DFT results

Task: estimate the transition-state theory on ωB97M-V//r2SCAN+rVV10 result for H2O adsorbed on a full inhibitor layer of isopropanol (bound by iPrOH + OH* → C3H7O* + H2O; 5.0 per nm²) on amorphous HfO<sub>2</sub> film surface with an areal OH density of 6.7/nm² (cell footprint 1.19 nm², gas pressure set to 10 Pa) (remark: r2SCAN+rVV10 missed its lab check on layers' densities and losses; one patch of a glass that a learned potential made).
Answer: log₁₀ of the equilibrium fractional surface coverage of the undissociated molecule at 250 °C, reactions excluded -5.2

Task: estimate the transition-state theory on rev-vdW-DF2//r2SCAN+rVV10 result for bis(cyclopentadienyl)nickel adsorbed on bare TiN(100) surface (cell footprint 1.16 nm², gas pressure set to 10 Pa) (remark: not checked against measurements; the adsorbed molecule has a nearly broken bond).
Answer: log₁₀ of the equilibrium fractional surface coverage of the undissociated molecule at 250 °C, reactions excluded 0.0

Q: What does transition-state theory on r2SCAN+rVV10 give for HfCl4 adsorbed on a full inhibitor layer of benzoic acid (bound by PhCOOH + OH* → C7H5O2* + H2O; 3.4 per nm²) on amorphous SiO2 with 4.1 OH per nm² (1.45 nm² cell, gas at 10 Pa) (remark: not checked against measurements; one patch of a glass that a learned potential made; the slab has a lower form; with estimated vibrations)?
A: The log₁₀ of the equilibrium fractional surface coverage of the undissociated molecule at 250 °C, reactions excluded is -4.0.

Q: What does transition-state theory on rev-vdW-DF2//r2SCAN+rVV10 give for dicobalt hexacarbonyl tert-butylacetylene adsorbed on a full inhibitor layer of aniline (bound by aniline → C6H6N* + ½ H2; 1.9 per nm²), less one molecule per cell, on Ru(0001) (clean surface) (cell footprint 1.57 nm², gas pressure set to 10 Pa) (remark: not checked against measurements; with estimated vibrations)?
A: The log₁₀ of the equilibrium fractional surface coverage of the undissociated molecule at 250 °C, reactions excluded is 0.0.

Task: estimate the transition-state theory on optB88-vdW//r2SCAN+rVV10 result for RuO4 adsorbed on a full inhibitor layer of thiophene (bound by thiophene → C4H3S* + ½ H2; 4.7 per nm²), less one molecule per cell, on bare Cu(111) (1.48 nm² cell, gas at 10 Pa) (remark: not checked against measurements; with estimated vibrations).
Answer: log₁₀ of the equilibrium fractional surface coverage of the undissociated molecule at 250 °C, reactions excluded 0.0

Task: estimate the transition-state theory on rev-vdW-DF2//r2SCAN+rVV10 result for bis(tert-butylimido)bis(dimethylamido)molybdenum adsorbed on a full inhibitor layer of aniline (bound by aniline → C6H6N* + ½ H2; 2.7 per nm²) on bare W(110) (1.48 nm² cell, gas at 10 Pa) (remark: not checked against measurements; with estimated vibrations).
Answer: log₁₀ of the equilibrium fractional surface coverage of the undissociated molecule at 250 °C, reactions excluded -7.9

Task: estimate the transition-state theory on HSE06-D3(BJ)//r2SCAN+rVV10 result for bis(ethylcyclopentadienyl)ruthenium adsorbed on a full inhibitor layer of phenol (bound by phenol → C6H5O* + H*; 1.7 per nm²) on a-Si<sub>3</sub>N<sub>4</sub> with an areal density of 4.3 per nm² for NH<sub>2</sub> and 4.3 per nm² for NH (cell footprint 1.16 nm², gas pressure set to 10 Pa) (remark: not checked against measurements; one patch of a glass that a learned potential made; the slab has a lower form; with estimated vibrations).
Answer: log₁₀ of the equilibrium fractional surface coverage of the undissociated molecule at 250 °C, reactions excluded -3.6

Task: estimate the transition-state theory on rev-vdW-DF2//r2SCAN+rVV10 result for MoCl5 adsorbed on a full inhibitor layer of butanethiol (bound by BuSH + NH2* → C4H9S* + NH3; 3.4 per nm²) on NH<sub>2</sub>/H-terminated Si(100)-(2×1) (one of each per dimer, all NH<sub>2</sub> on the same side of the dimer row) (cell footprint 1.18 nm², gas pressure set to 10 Pa) (remark: not checked against measurements; with estimated vibrations).
Answer: log₁₀ of the equilibrium fractional surface coverage of the undissociated molecule at 400 °C, reactions excluded -8.9

Task: estimate the transition-state theory on rev-vdW-DF2//r2SCAN+rVV10 result for MoO2Cl2 adsorbed on a full inhibitor layer of benzenethiol (bound by PhSH → C6H5S* + ½ H2; 2.0 per nm²), less one molecule per cell, on Mo(110) (clean surface) (cell footprint 1.54 nm², gas pressure set to 10 Pa) (remark: not checked against measurements; with estimated vibrations).
Answer: log₁₀ of the equilibrium fractional surface coverage of the undissociated molecule at 400 °C, reactions excluded 0.0